DFT results

RPBE-D3//r2SCAN+rVV10 predicts that AlCl3 adsorbed on zinc-blende ZnS(110), with one H2S for each top Zn, a third of them split into SH and H (not dissociated, surface concentration 0.82E14 cm-2) (remark: not checked against measurements; counts from the monomer, though the vapour can be largely dimers) has an energy of adsorption, negative when adsorption is favorable of -1.43 eV.